Calculated properties

PET-OMAD-S (machine-learned potential) run on TaGe (tantalum germanide) [Fm-3m, #225] finished: bulk modulus = 145 GPa
PBEsol run on LiBa2CuO4 (lithium barium copper oxide) [P4/mmm, #123], in the LiSr2CuO4 lattice finished: bulk modulus = 163 GPa
HSE06 run on NiAgAl2 [Fm-3m] finished: bulk modulus = 136 GPa
PBEsol run on VCr [Imma] finished: bulk modulus = 238 GPa
rVV10 run on NbWMoS6 (niobium tungsten molybdenum sulfide) [P3m1, #156] finished: bulk modulus = 58 GPa
PBEsol run on CaSbO3 [C2/m] finished: bulk modulus = 141 GPa
EAM (force field) run on Co-Pt-Ni compound Co2PtNi8 [C2/m, #12] finished: bulk modulus = 189 GPa
PET-OMat-S (machine-learned potential) run on Y-Ir-Co compound Y2IrCo3 [R-3m, #166] finished: bulk modulus = 112 GPa
rVV10 run on Sc2SeTe2 [R-3m, #166] finished: bulk modulus = 34 GPa
r2SCAN+D3(BJ) run on C12H4F4Br2O2 [P-1, #2] finished: bulk modulus = 11 GPa
PET-OMAD-S (machine-learned potential) run on Al5SeS4 [Immm, #71] finished: bulk modulus = 68 GPa
r2SCAN run on Hf3MoC4 (hafnium molybdenum carbide) [I4/mmm, #139] finished: bulk modulus = 268 GPa
r2SCAN+D3(BJ) run on TaCl3Br [C2/m, #12] finished: bulk modulus = 17 GPa
GFN1-xTB (tight binding) run on CuAgZnBr4 (copper silver zinc bromide) [P1, #1], P1 ordering, 67% unlike pairs finished: bulk modulus = 19 GPa
MACE-MPA-0 (machine-learned potential) run on Zr2TaVGe2 (zirconium tantalum vanadium germanide) [Immm, #71] finished: bulk modulus = 142 GPa
PET-OMat-S (machine-learned potential) run on GdAuGe (gadolinium gold germanide) [P63/mmc, #194] finished: bulk modulus = 79 GPa
PET-MAD-S 1.6 (machine-learned potential) run on TaMoSi2 [R-3m] finished: bulk modulus = 160 GPa
PET-OMat-S (machine-learned potential) run on Sr2AuCuP2 (strontium gold copper phosphide) [P-6m2, #187] finished: bulk modulus = 63 GPa
PBEsol run on LiTaO2 (lithium tantalum oxide) [P63/mmc, #194] finished: bulk modulus = 173 GPa
r2SCAN run on Hf-Pd compound Hf3Pd [Pm-3n, #223] finished: bulk modulus = 136 GPa
r2SCAN run on Pd6Cu2B (palladium copper boride) [Fm-3m, #225] finished: bulk modulus = 170 GPa
PET-OMat-S (machine-learned potential) run on Ta-W-Co compound Ta2W3Co4 [P-3m1, #164] finished: bulk modulus = 224 GPa
PBEsol run on MgZnMo2O8 (magnesium zinc molybdenum oxide) [P2, #3] finished: bulk modulus = 145 GPa
PET-OMat-S (machine-learned potential) run on SnGe [F-43m] finished: bulk modulus = 43 GPa